Calculated properties

Formula; Space group; Functional; Formation energy [eV per atom]
Na2KScF6 (sodium potassium scandium fluoride); Fm-3m; GGA-PBE; -3.09